At the phonons alone in r2SCAN, at 300 K level, Pd2PtTl3 (space group Cccm) shows a r2SCAN electron mean free path at room temperature of 8.5 nm.
At the phonons alone in r2SCAN, at 300 K level, LiMgPt2 (space group Fm-3m) shows a r2SCAN electron mean free path at room temperature of 35.2 nm.
According to phonons alone in r2SCAN, at 300 K, LiCu2Ge (space group Fm-3m) has a r2SCAN electron mean free path at room temperature of 14.2 nm.
According to phonons alone in r2SCAN, at 300 K, Li2MgPt4Zn (space group P4/mmm) has a r2SCAN electron mean free path at room temperature of 32.4 nm.
According to phonons alone in r2SCAN, at 300 K, CaIrH3 (space group Pm-3m) has a r2SCAN electron mean free path at room temperature of 52.1 nm.
According to phonons alone in r2SCAN, at 300 K, rocksalt ThC (space group Fm-3m) has a r2SCAN electron mean free path at room temperature of 4.9 nm.
At the phonons alone in r2SCAN, at 300 K level, ZrBeZn (space group P63mc) shows a r2SCAN electron mean free path at room temperature of 9.6 nm.
At the phonons alone in r2SCAN, at 300 K level, HgPd2Te3 (space group P-3m1) shows a r2SCAN electron mean free path at room temperature of 7.6 nm.
At the phonons alone in r2SCAN, at 300 K level, Zr3Al (space group Pm-3m) shows a r2SCAN electron mean free path at room temperature of 4.3 nm.
According to phonons alone in r2SCAN, at 300 K, ThCoAl (space group P-62m) has a r2SCAN electron mean free path at room temperature of 3.8 nm.
According to phonons alone in r2SCAN, at 300 K, HfZr6Sn3B8 (space group P-6m2) has a r2SCAN electron mean free path at room temperature of 21.4 nm.
At the phonons alone in r2SCAN, at 300 K level, CaMg2 (space group P63/mmc) shows a r2SCAN electron mean free path at room temperature of 15.9 nm.
According to phonons alone in r2SCAN, at 300 K, TiSi (space group Cmcm) has a r2SCAN electron mean free path at room temperature of 14.8 nm.
At the phonons alone in r2SCAN, at 300 K level, Zr2N (space group P42/mnm) shows a r2SCAN electron mean free path at room temperature of 5.8 nm.
According to phonons alone in r2SCAN, at 300 K, La3P2I (space group Immm) has a r2SCAN electron mean free path at room temperature of 7.7 nm.
At the phonons alone in r2SCAN, at 300 K level, ThGa2 (space group I41/amd) shows a r2SCAN electron mean free path at room temperature of 29.9 nm.
At the phonons alone in r2SCAN, at 300 K level, ThBe2H2 (space group P-3m1) shows a r2SCAN electron mean free path at room temperature of 33.2 nm.
At the phonons alone in r2SCAN, at 300 K level, Mo3P2S2 (space group R3m) shows a r2SCAN electron mean free path at room temperature of 8.9 nm.
At the phonons alone in r2SCAN, at 300 K level, Y3Ga2As2 (space group R-3m) shows a r2SCAN electron mean free path at room temperature of 9.4 nm.
According to phonons alone in r2SCAN, at 300 K, Th2GeTe (space group R-3m) has a r2SCAN electron mean free path at room temperature of 9.5 nm.
According to phonons alone in r2SCAN, at 300 K, LaPtPb (space group P-62m) has a r2SCAN electron mean free path at room temperature of 6.1 nm.
At the phonons alone in r2SCAN, at 300 K level, Y2PI2 (space group P-3m1) shows a r2SCAN electron mean free path at room temperature of 9.2 nm.
According to phonons alone in r2SCAN, at 300 K, KPdH2 (space group P4/mmm) has a r2SCAN electron mean free path at room temperature of 45.9 nm.
According to phonons alone in r2SCAN, at 300 K, L12 HoAl3 has a r2SCAN electron mean free path at room temperature of 19.3 nm.